Mo deposition via MoF5(g) + 5/4 SiH4(g) → Mo(s) + 5/4 SiF4(g) + 5/2 H2(g) | rev-vdW-DF2 (remark: this method missed its lab check, putting depositions too far uphill) | reaction energy (electronic): -5.82 eV | Gibbs free energy of reaction at 200 °C and 1 bar partial pressure of each gas: -6.34 eV | Gibbs free energy of reaction at 300 °C and 1 bar partial pressure of each gas: -6.44 eV | Gibbs free energy of reaction at 400 °C and 1 bar partial pressure of each gas: -6.54 eV
reaction Ru(acac)3(g) + 24 H2O(g) → Ru(s) + 15 CO2(g) + 69/2 H2(g), acac: acetylacetonate | r2SCAN+rVV10//rev-vdW-DF2 (remark: this method missed its lab check, putting depositions too far uphill) | reaction energy (electronic): 15.95 eV | Gibbs free energy of reaction at 200 °C and 1 bar partial pressure of each gas: -3.43 eV | Gibbs free energy of reaction at 300 °C and 1 bar partial pressure of each gas: -6.15 eV | Gibbs free energy of reaction at 400 °C and 1 bar partial pressure of each gas: -8.97 eV
the reaction Co(iPr-dad)2(g) + SiH3CH3(g) → CoSi(s) + 2 CH3CH(CH3)NCCHNC(CH3)CH3(g) + 1/2 C2H4(g) + 4 H2(g), iPr-dad: 1,4-diisopropyl-1,4-diazabutadiene | RPBE//rev-vdW-DF2 (remark: this method missed its lab check, putting depositions too far uphill) | reaction energy (electronic): 2.22 eV | Gibbs free energy of reaction at 200 °C and 1 bar partial pressure of each gas: -1.64 eV | Gibbs free energy of reaction at 300 °C and 1 bar partial pressure of each gas: -2.30 eV | Gibbs free energy of reaction at 400 °C and 1 bar partial pressure of each gas: -2.97 eV
reaction Ir(acac)3(g) + 3/2 SiH(CH3)3(g) → Ir(s) + 3/2 SiH3OC(CH3)(CHC(CH3)(O))(g) + 3/2 Hacac(g) + 9/4 C2H4(g), Hacac: acetylacetone (enol), acac: acetylacetonate | RPBE//rev-vdW-DF2 (remark: this method missed its lab check, putting depositions too far uphill) | reaction energy (electronic): 2.25 eV | Gibbs free energy of reaction at 200 °C and 1 bar partial pressure of each gas: -0.29 eV | Gibbs free energy of reaction at 300 °C and 1 bar partial pressure of each gas: -0.74 eV | Gibbs free energy of reaction at 400 °C and 1 bar partial pressure of each gas: -1.19 eV
reaction Al(C2H5)3(g) + 1/4 [CuCl]4(g) → Cu(s) + Al(C2H5)2Cl(g) + 1/2 C2H4(g) + 1/2 C2H6(g) | r2SCAN+rVV10//rev-vdW-DF2 (remark: this method missed its lab check, putting depositions too far uphill) | reaction energy (electronic): -1.39 eV | Gibbs free energy of reaction at 200 °C and 1 bar partial pressure of each gas: -1.83 eV | Gibbs free energy of reaction at 300 °C and 1 bar partial pressure of each gas: -1.91 eV | Gibbs free energy of reaction at 400 °C and 1 bar partial pressure of each gas: -2.00 eV
reaction Si3H8(g) → 3 Si(s) + 4 H2(g) | rev-vdW-DF2 (remark: not checked against measurements) | reaction energy (electronic): -0.87 eV | Gibbs free energy of reaction at 200 °C and 1 bar partial pressure of each gas: -2.29 eV | Gibbs free energy of reaction at 300 °C and 1 bar partial pressure of each gas: -2.55 eV | Gibbs free energy of reaction at 400 °C and 1 bar partial pressure of each gas: -2.82 eV
reaction 2 Ru(chd)(CO)3(g) + 6 SiH3Cl(g) → Ru2Si3(s) + 2 chd(g) + 3 SiCl2(g) + 6 CO(g) + 9 H2(g), chd: 1,3-cyclohexadiene | r2SCAN+rVV10//rev-vdW-DF2 (remark: this method missed its lab check, putting depositions too far uphill) | reaction energy (electronic): 7.36 eV | Gibbs free energy of reaction at 200 °C and 1 bar partial pressure of each gas: -0.89 eV | Gibbs free energy of reaction at 300 °C and 1 bar partial pressure of each gas: -2.43 eV | Gibbs free energy of reaction at 400 °C and 1 bar partial pressure of each gas: -3.97 eV
reaction 4 RuSi(s) + [RuCl2(CO)3]2(g) → 3 SiO2(s) + 6 Ru(s) + 6 C(s) + SiCl4(g) | optB88-vdW//rev-vdW-DF2 (remark: this method missed its lab check, putting depositions too far uphill) | reaction energy (electronic): -15.08 eV | Gibbs free energy of reaction at 200 °C and 1 bar partial pressure of each gas: -13.70 eV | Gibbs free energy of reaction at 300 °C and 1 bar partial pressure of each gas: -13.43 eV | Gibbs free energy of reaction at 400 °C and 1 bar partial pressure of each gas: -13.15 eV
reaction 2 Ni(PF3)4(g) + 1/2 Si2Cl6(g) + 3/2 H2(g) → Ni2Si(s) + 8 PF3(g) + 3 HCl(g) | r2SCAN+rVV10//rev-vdW-DF2 (remark: this method missed its lab check, putting depositions too far uphill) | reaction energy (electronic): 5.96 eV | Gibbs free energy of reaction at 200 °C and 1 bar partial pressure of each gas: 0.20 eV | Gibbs free energy of reaction at 300 °C and 1 bar partial pressure of each gas: -0.88 eV | Gibbs free energy of reaction at 400 °C and 1 bar partial pressure of each gas: -1.95 eV
reaction 5 Al(CH3CH(CH2)CH3)3(g) + 2 Co(CO)3(NO)(g) → Co2Al5(s) + 15 CH3C(CH2)CH3(g) + 6 CO(g) + 15/2 H2(g) + 2 NO(g) | r2SCAN+rVV10//rev-vdW-DF2 (remark: this method missed its lab check, putting depositions too far uphill) | reaction energy (electronic): 16.04 eV | Gibbs free energy of reaction at 200 °C and 1 bar partial pressure of each gas: -2.62 eV | Gibbs free energy of reaction at 300 °C and 1 bar partial pressure of each gas: -5.98 eV | Gibbs free energy of reaction at 400 °C and 1 bar partial pressure of each gas: -9.33 eV
reaction 54 TiAl(s) + Ti(N(CH3)2)4(g) → 27 TiAl2(s) + 4 Ti2N(s) + 12 TiH2(s) + 8 TiC(s) | r2SCAN+rVV10//rev-vdW-DF2 (remark: this method missed its lab check, putting depositions too far uphill) | reaction energy (electronic): -38.40 eV | Gibbs free energy of reaction at 200 °C and 1 bar partial pressure of each gas: -36.69 eV | Gibbs free energy of reaction at 300 °C and 1 bar partial pressure of each gas: -35.93 eV | Gibbs free energy of reaction at 400 °C and 1 bar partial pressure of each gas: -35.21 eV
the reaction Rh(EtCp)(CO)2(g) → Rh(s) + cyclo[C(CHCH3)CHCHCHCH](g) + 2 CO(g) + 1/2 H2(g) | optB88-vdW//rev-vdW-DF2 (remark: this method missed its lab check, putting depositions too far uphill) | reaction energy (electronic): 2.43 eV | Gibbs free energy of reaction at 200 °C and 1 bar partial pressure of each gas: 0.44 eV | Gibbs free energy of reaction at 300 °C and 1 bar partial pressure of each gas: 0.07 eV | Gibbs free energy of reaction at 400 °C and 1 bar partial pressure of each gas: -0.28 eV
the reaction Ir(CH2CHCH2)3(g) + AlH3(N(CH3)3)(g) → IrAl(s) + 11/2 C2H4(g) + HCN(g) + 2 H2(g) | rev-vdW-DF2 (remark: this method missed its lab check, putting depositions too far uphill) | reaction energy (electronic): 0.94 eV | Gibbs free energy of reaction at 200 °C and 1 bar partial pressure of each gas: -4.30 eV | Gibbs free energy of reaction at 300 °C and 1 bar partial pressure of each gas: -5.27 eV | Gibbs free energy of reaction at 400 °C and 1 bar partial pressure of each gas: -6.25 eV
the reaction 2 Co(iPr-dad)2(g) + 9 AlH3(N(CH3)3)(g) → Co2Al9(s) + 9 N(CH3)3(g) + 12 C2H4(g) + 8 HCN(g) + 35/2 H2(g), iPr-dad: 1,4-diisopropyl-1,4-diazabutadiene | RPBE//rev-vdW-DF2 (remark: this method missed its lab check, putting depositions too far uphill) | reaction energy (electronic): 10.20 eV | Gibbs free energy of reaction at 200 °C and 1 bar partial pressure of each gas: -17.00 eV | Gibbs free energy of reaction at 300 °C and 1 bar partial pressure of each gas: -22.02 eV | Gibbs free energy of reaction at 400 °C and 1 bar partial pressure of each gas: -27.04 eV
reaction CH3CH(CH3)OH(g) → 1/2 C(s) + 1/2 CO2(g) + 2 CH4(g) | rev-vdW-DF2 (remark: not checked against measurements) | reaction energy (electronic): -0.65 eV | Gibbs free energy of reaction at 200 °C and 1 bar partial pressure of each gas: -1.70 eV | Gibbs free energy of reaction at 300 °C and 1 bar partial pressure of each gas: -1.89 eV | Gibbs free energy of reaction at 400 °C and 1 bar partial pressure of each gas: -2.07 eV
reaction 2 [AlI3]2(g) + 1/2 [ScI3]2(g) + 6 H2(g) → Al3Sc(s) + AlI3(g) + 12 HI(g) | r2SCAN+rVV10//rev-vdW-DF2 (remark: this method missed its lab check, putting depositions too far uphill) | reaction energy (electronic): 14.10 eV | Gibbs free energy of reaction at 200 °C and 1 bar partial pressure of each gas: 10.48 eV | Gibbs free energy of reaction at 300 °C and 1 bar partial pressure of each gas: 9.81 eV | Gibbs free energy of reaction at 400 °C and 1 bar partial pressure of each gas: 9.17 eV
the reaction W((CH3)3CN)2(N(CH3)2)2(g) + 5 SiH2Cl2(g) → WSi2(s) + 2 CH3C(CH2)CH3(g) + 2 CH3NCH2(g) + 3 SiCl2(g) + 2 H2(g) + 4 HCl(g) + 2 NH3(g) | RPBE//rev-vdW-DF2 (remark: this method missed its lab check, putting depositions too far uphill) | reaction energy (electronic): 7.33 eV | Gibbs free energy of reaction at 200 °C and 1 bar partial pressure of each gas: 0.65 eV | Gibbs free energy of reaction at 300 °C and 1 bar partial pressure of each gas: -0.64 eV | Gibbs free energy of reaction at 400 °C and 1 bar partial pressure of each gas: -1.93 eV
reaction Co(tmeda)Cl2(g) + H2(g) → Co(s) + tmeda(g) + 2 HCl(g), tmeda: tetramethylethylenediamine | optB88-vdW//rev-vdW-DF2 (remark: this method missed its lab check, putting depositions too far uphill) | reaction energy (electronic): 0.89 eV | Gibbs free energy of reaction at 200 °C and 1 bar partial pressure of each gas: 0.10 eV | Gibbs free energy of reaction at 300 °C and 1 bar partial pressure of each gas: -0.04 eV | Gibbs free energy of reaction at 400 °C and 1 bar partial pressure of each gas: -0.18 eV
the reaction Ti(CH3CH(CH3)O)4(g) + 3/2 [AlH(CH3)2]2(g) → Al3Ti(s) + 4 CH3C(CH3)O(g) + 3/4 C2H4(g) + 2 H2(g) + 9/2 CH4(g) | RPBE//rev-vdW-DF2 (remark: this method missed its lab check, putting depositions too far uphill) | reaction energy (electronic): 2.81 eV | Gibbs free energy of reaction at 200 °C and 1 bar partial pressure of each gas: -3.24 eV | Gibbs free energy of reaction at 300 °C and 1 bar partial pressure of each gas: -4.39 eV | Gibbs free energy of reaction at 400 °C and 1 bar partial pressure of each gas: -5.51 eV
the reaction NiCp2(g) + 2/3 Si3H8(g) → NiSi2(s) + 2 CpH(g) + 5/3 H2(g) | rev-vdW-DF2 (remark: this method missed its lab check, putting depositions too far uphill) | reaction energy (electronic): -2.46 eV | Gibbs free energy of reaction at 200 °C and 1 bar partial pressure of each gas: -3.41 eV | Gibbs free energy of reaction at 300 °C and 1 bar partial pressure of each gas: -3.61 eV | Gibbs free energy of reaction at 400 °C and 1 bar partial pressure of each gas: -3.81 eV
reaction 2 AlH3(N(CH3)3)(g) + Rh(CH2CHCH2)(CO)2(g) → RhAl(s) + AlH2(CH2CHCH2)(g) + 2 N(CH3)3(g) + 2 CO(g) + 2 H2(g) | RPBE//rev-vdW-DF2 (remark: this method missed its lab check, putting depositions too far uphill) | reaction energy (electronic): -0.47 eV | Gibbs free energy of reaction at 200 °C and 1 bar partial pressure of each gas: -3.19 eV | Gibbs free energy of reaction at 300 °C and 1 bar partial pressure of each gas: -3.71 eV | Gibbs free energy of reaction at 400 °C and 1 bar partial pressure of each gas: -4.22 eV
the reaction MoOCl4(g) + 5 SiH3N(CH3)2(g) → MoSi2(s) + 5 CH3NCH2(g) + 2 SiCl2(g) + SiO(g) + 10 H2(g) | r2SCAN+rVV10//rev-vdW-DF2 (remark: this method missed its lab check, putting depositions too far uphill) | reaction energy (electronic): 8.95 eV | Gibbs free energy of reaction at 200 °C and 1 bar partial pressure of each gas: 0.31 eV | Gibbs free energy of reaction at 300 °C and 1 bar partial pressure of each gas: -1.21 eV | Gibbs free energy of reaction at 400 °C and 1 bar partial pressure of each gas: -2.75 eV
reaction Ni(Me-amd)2(g) + 3 SiH2Cl2(g) → NiSi(s) + 2 CH3NC(CH3)NCH2(g) + 2 SiHCl3(g) + 3 H2(g), Me-amd: N,N'-dimethylacetamidinate | optB88-vdW//rev-vdW-DF2 (remark: this method missed its lab check, putting depositions too far uphill) | reaction energy (electronic): 0.75 eV | Gibbs free energy of reaction at 200 °C and 1 bar partial pressure of each gas: -1.37 eV | Gibbs free energy of reaction at 300 °C and 1 bar partial pressure of each gas: -1.73 eV | Gibbs free energy of reaction at 400 °C and 1 bar partial pressure of each gas: -2.10 eV
the reaction Ni(acac)2(g) + 2 Al(CH3)3(g) → Ni(s) + 2 Al(acac)(CH3)2(g) + C2H2(g) + 2 H2(g), acac: acetylacetonate | RPBE//rev-vdW-DF2 (remark: this method missed its lab check, putting depositions too far uphill) | reaction energy (electronic): -0.94 eV | Gibbs free energy of reaction at 200 °C and 1 bar partial pressure of each gas: -2.28 eV | Gibbs free energy of reaction at 300 °C and 1 bar partial pressure of each gas: -2.48 eV | Gibbs free energy of reaction at 400 °C and 1 bar partial pressure of each gas: -2.69 eV
reaction of gaseous NbBr5 with 13/12 Si3H8(g) to give solid NbSi2, 5/4 SiBr4(g) and 13/3 H2(g) | r2SCAN+rVV10//rev-vdW-DF2 (remark: this method missed its lab check, putting depositions too far uphill) | reaction energy (electronic): -2.26 eV | Gibbs free energy of reaction at 200 °C and 1 bar partial pressure of each gas: -3.93 eV | Gibbs free energy of reaction at 300 °C and 1 bar partial pressure of each gas: -4.24 eV | Gibbs free energy of reaction at 400 °C and 1 bar partial pressure of each gas: -4.55 eV
reaction TaBr5(g) + 3/2 Si3H8(g) → TaSi2(s) + 5/2 SiBr2(g) + 6 H2(g) | rev-vdW-DF2 (remark: this method missed its lab check, putting depositions too far uphill) | reaction energy (electronic): 1.34 eV | Gibbs free energy of reaction at 200 °C and 1 bar partial pressure of each gas: -2.31 eV | Gibbs free energy of reaction at 300 °C and 1 bar partial pressure of each gas: -2.99 eV | Gibbs free energy of reaction at 400 °C and 1 bar partial pressure of each gas: -3.68 eV
reaction 4 RhAl(s) + [Al(N(CH3)2)3]2(g) → 6 AlN(s) + 4 Rh(s) + 3 C(s) + 9 CH4(g) | optB88-vdW//rev-vdW-DF2 (remark: this method missed its lab check, putting depositions too far uphill) | reaction energy (electronic): -11.02 eV | Gibbs free energy of reaction at 200 °C and 1 bar partial pressure of each gas: -16.42 eV | Gibbs free energy of reaction at 300 °C and 1 bar partial pressure of each gas: -17.38 eV | Gibbs free energy of reaction at 400 °C and 1 bar partial pressure of each gas: -18.31 eV
the reaction 4 IrSi(s) + SiH4(g) → Ir4Si5(s) + 2 H2(g) | rev-vdW-DF2 (remark: not checked against measurements) | reaction energy (electronic): -0.71 eV | Gibbs free energy of reaction at 200 °C and 1 bar partial pressure of each gas: -1.12 eV | Gibbs free energy of reaction at 300 °C and 1 bar partial pressure of each gas: -1.20 eV | Gibbs free energy of reaction at 400 °C and 1 bar partial pressure of each gas: -1.28 eV
reaction Co(CH2CHCH2)(CO)3(g) + Al(C2H5)3(g) → CoAl(s) + 9/2 C2H4(g) + 3 CO(g) + H2(g) | RPBE//rev-vdW-DF2 (remark: this method missed its lab check, putting depositions too far uphill) | reaction energy (electronic): 3.37 eV | Gibbs free energy of reaction at 200 °C and 1 bar partial pressure of each gas: -1.39 eV | Gibbs free energy of reaction at 300 °C and 1 bar partial pressure of each gas: -2.26 eV | Gibbs free energy of reaction at 400 °C and 1 bar partial pressure of each gas: -3.12 eV
net ALD reaction Pt(PF3)4(g) + 1/3 Si3H8(g) → PtSi(s) + 4/3 H2(g) + 4 PF3(g) | optB88-vdW//rev-vdW-DF2 (remark: this method missed its lab check, putting depositions too far uphill) | reaction energy (electronic): 0.19 eV | Gibbs free energy of reaction at 200 °C and 1 bar partial pressure of each gas: -2.84 eV | Gibbs free energy of reaction at 300 °C and 1 bar partial pressure of each gas: -3.40 eV | Gibbs free energy of reaction at 400 °C and 1 bar partial pressure of each gas: -3.96 eV
reaction Ta(CH3O)5(g) + 3 Al(CH3)3(g) → Al3Ta(s) + 3/2 CH3OH(g) + 7/2 CO(g) + 9 CH4(g) | rev-vdW-DF2 (remark: this method missed its lab check, putting depositions too far uphill) | reaction energy (electronic): 2.09 eV | Gibbs free energy of reaction at 200 °C and 1 bar partial pressure of each gas: -3.65 eV | Gibbs free energy of reaction at 300 °C and 1 bar partial pressure of each gas: -4.76 eV | Gibbs free energy of reaction at 400 °C and 1 bar partial pressure of each gas: -5.84 eV